Computed values

We ran HSE on CdPdNiIn (F-43m) and found that its volume is 16.2 Å³ per atom.

We ran HSE06+BSE on InNbO4 (Pnc2) (under biaxial strain of +1.2% in the (001) plane) and found that its electron–hole binding energy of the lowest direct excitonic state is 0.497 eV and its refractive index at 589 nm including excitonic effects is 2.341.

We ran HSE on CsMg4PAs2 (P4/mmm) (at 3 gigapascals) and found that its volume is 24.2 Å³ per atom.

We ran HSE on NiZrF6 (Fm-3m) (under biaxial strain of -1.5% in the (001) plane) and found that its calculated bandgap energy is 6.28 eV.